Simulation summary

Calculations on interstitial H in zinc-blende BP (space group F-43m) with HSE06 hybrid DFT yield a distance from the H atom to its nearest neighbour, B (charge +1) of 1.26 Å and a distance from the H atom to its nearest neighbour, B (charge 0) of 1.23 Å.